Computed values

hybrid DFT (HSE06) gives MgP2 (P41212) a theoretical band gap of 2.1 eV.

hybrid DFT (HSE06) gives monoclinic ordered Sc₀.₂₅Al₀.₇₅N (Pm) a theoretical band gap of 5.0 eV.